Simulation summary

At the HSE06+D3 level, triclinic C11H24Cl6Ga2Te2 (space group P-1) (under an applied pressure of 1 GPa) shows a largest C–ligand distance in the first coordination shell of 1.517 Å and a ΔV/V of -9.214 %. At the DD-r2SCANH level, triclinic C14H4S12 (space group P-1) (-1% (001) biaxial strain) shows a calculated smallest direct gap of 2.694 eV. According to r2SCAN, SrSnO3 (space group Imma) (+2.4% uniaxial strain along [010]) has an E(ε) − E(0) of 5.052 meV atom⁻¹ and a uniaxial stress σ (positive in tension) of 5.160 GPa. According to mTASK, hexagonal FeCo3Ni3 (space group P63/m) has a magnetic moment per atom of 1.49 μ_B/atom.